Computed values

HSE06 predicts that a film, in (101) orientation, of Au₄Rh (film thickness ~10 Å, {531}-oriented with respect to the parent cubic axes, Ag in place of the outermost Au) has a vacuum work function of 4.67 eV.
r2SCAN gives the (110) surface of tetragonal Al₃Pt₂Rh (space group P4/mmm, #123) (thickness t = 4.1 Å) a vacuum work function of 4.95 eV.
HISS predicts that the (001) surface of tetragonal SnAg₄Se₅ (space group I4/m, #87) (thickness t = 10.9 Å) has a vacuum work function of 5.36 eV.
HSE06 gives the (001) surface of monoclinic Ga₄Ir₂Sc₃ (space group C2/m, #12) (thickness t = 13.9 Å) a vacuum work function of 4.18 eV.
r²SCAN+rVV10 gives the (110) surface of ZrCoNiZn (space group F-43m) (6.3 Å film) a vacuum work function of 4.23 eV.
HSE06 gives the (112̄0) surface of rhombohedral InCu₂Ba (space group R3̄m, #166) (thickness t = 9.0 Å) a vacuum work function of 3.14 eV.
mBEEF predicts that the (110) surface of cubic PdRhY₂ (space group Fm3̄m, #225) (thickness t = 4.8 Å) (remark: doubtful) has a vacuum work function of 3.13 eV.
EV93 predicts that the (101) surface of BaAl2Ge2 (space group I4/mmm) (8.1 Å film) has a vacuum work function of 3.51 eV.
HSE06 predicts that the (10-10) surface of PdAu3Cu2In3 (space group P-62m) (19.8 Å film) has a vacuum work function of 4.68 eV.
optPBE-vdW gives the (110) surface of Pt2NiAg (space group P4/mmm) (7.7 Å film) a vacuum work function of 5.28 eV.
HSE06 predicts that a film, in (101) orientation, of Zr₆C₂N (film thickness ca. 10 Å, Miller indices {301} in the underlying tetragonal lattice, Si substitution at the outermost C positions) (remark: doubtful: this k-mesh is coarse for a metal) has a vacuum work function of 4.80 eV.
r²SCAN+rVV10 predicts that the (100) surface of monoclinic Zn₃NiY (space group P2₁/m, #11) (thickness t = 12.1 Å) has a vacuum work function of 3.54 eV.
HSE06 predicts that the (110) surface of tetragonal Pt₅Co₃Fe₂ (space group P4/mmm, #123) (thickness t = 7.6 Å) (remark: doubtful: the cells may be in different spin or electronic states, so their differences needn't come from the stated change) has a vacuum work function of 4.83 eV.
PBEsol+SOC gives the (101) surface of tetragonal Ir₂BaB₂ (space group I4/mmm, #139) (thickness t = 11.1 Å) a vacuum work function of 4.18 eV.
HSE06 predicts that the (100) surface of orthorhombic Y₂Ge₅ (space group Pmmn, #59) (thickness t = 9.7 Å) has a vacuum work function of 3.95 eV.
r²SCAN+SOC predicts that the (001) surface of orthorhombic AuRa₂O₃ (space group Immm, #71) (thickness t = 13.4 Å) has a vacuum work function of 1.29 eV.
r²SCAN+D3(BJ)-ATM predicts that the (112̄0) surface of hexagonal Cu₂Nb (space group P6/mmm, #191) (thickness t = 10.6 Å) has a vacuum work function of 4.79 eV.
r²SCAN+SOC gives the (100) surface of tetragonal In₂PdPtBa (space group P4/nmm, #129) (thickness t = 7.1 Å) (remark: doubtful: the cells may differ in a second way, such as a distortion that only some of them made, so their differences needn't come from the stated change) a vacuum work function of 3.54 eV.
HSE06 gives the (110) surface of orthorhombic AuNiLa₂Mg₄ (space group Amm2, #38) (thickness t = 9.7 Å) a vacuum work function of 3.40 eV.
r2SCAN predicts that the (101̄1) surface of rhombohedral Sn₄PdIr₂ (space group R3̄m, #166) (thickness t = 3.6 Å) has a vacuum work function of 4.31 eV.
r2SCAN predicts that the (001) surface of CrAg8 (space group I4/mmm) (8.1 Å film) has a vacuum work function of 4.09 eV.
PBEsol gives the (101̄0) surface of trigonal Zr₂N (space group P3̄m1, #164) (thickness t = 11.3 Å) a vacuum work function of 3.12 eV.
r²SCAN+SOC gives an atomically thin sheet of Nb₂PdTe₆ a vacuum work function of 4.79 eV.
r²SCAN+D3(BJ) gives the (110) surface of tetragonal CuPd₂Sc₃ (space group P4/mmm, #123) (thickness t = 6.9 Å) a vacuum work function of 3.57 eV.
BEEF-vdW predicts that the (010) surface of orthorhombic Cu₃Ba₂O₅ (space group Immm, #71) (thickness t = 3.9 Å) has a vacuum work function of 2.87 eV.
PBEsol gives the (100) surface of tetragonal PdRh₂Si₂ (space group P4/mbm, #127) (thickness t = 13.8 Å) a vacuum work function of 4.87 eV.
HSE06 predicts that the (101̄0) surface of NiAs-type NiPo (thickness t = 14.4 Å) has a vacuum work function of 4.41 eV.
TM predicts that a (11-20) film of MgScIr2Ga2 (about 9 Å thick, with In for the outermost Ga) has a vacuum work function of 4.21 eV.
HSE06 gives the (100) surface of orthorhombic In₂Ba₃Ge₂ (space group Immm, #71) (thickness t = 11.2 Å) a vacuum work function of 3.20 eV.
r2SCAN predicts that a (001) film of ZrTa8Nb2 (about 7 Å thick (on the ordered crystal's own axes), with Hf for the outermost Ta) has a vacuum work function of 3.61 eV.
HSE06 gives the (110) surface of tetragonal Ni₄Fe₃Mn₃ (space group P4/mmm, #123) (thickness t = 6.9 Å) (remark: doubtful) a vacuum work function of 4.30 eV.
r²SCAN+rVV10 predicts that the (110) surface of tetragonal Co₃Ti₂Y (space group P4/mmm, #123) (thickness t = 4.2 Å) has a vacuum work function of 3.60 eV.